{"formula": "MgPb6S7", "sg": "C2/m", "case": "(001) surface, 9.1 Å thick layer", "xc": "r²SCAN", "EA [eV]": 3.17}
{"formula": "Ba3MoO6", "sg": "C2/m", "case": "(010) surface, 6.0 Å thick layer", "xc": "r2SCAN+D3(BJ)", "EA [eV]": 1.41}
{"formula": "ZrTiSnS6", "case": "2D form", "xc": "r2SCAN+rVV10", "EA [eV]": 5.95}
{"formula": "CoGeTe", "sg": "Pbca", "case": "(001) surface, 5.5 Å thick layer", "xc": "r2SCAN+rVV10", "EA [eV]": 5.03}